{"compound": "Hf5ZrN6", "space_group": "C2/m", "system": "(100) surface, 13.5 Å film", "method": "r²SCAN", "remark": "doubtful", "density of electronic states g(E) within roughly 0.2 eV on either side of the Fermi level [states/eV per atom]": 0.306}
{"compound": "D022 TaAl3", "space_group": "I4/mmm", "system": "(100) surface, 7.7 Å film", "method": "PBE", "density of electronic states g(E) within roughly 0.2 eV on either side of the Fermi level [states/eV per atom]": 0.524}
{"compound": "RuPdZnPb", "space_group": "P4mm", "method": "PBEsol", "density of electronic states g(E) within roughly 0.2 eV on either side of the Fermi level [states/eV per atom]": 0.431, "Fermi-surface average of v_F [10⁵ m/s]": 4.785, "Voigt–Reuss–Hill shear modulus [GPa]": 42.55, "Hill-averaged Young's modulus [GPa]": 116.7, "C11 [GPa]": 199.3, "C12 [GPa]": 134.0}
{"compound": "B11 AgTi", "system": "(100) surface plane, t_film = 7.3 Å", "method": "PBE", "density of electronic states g(E) within roughly 0.2 eV on either side of the Fermi level [states/eV per atom]": 0.990}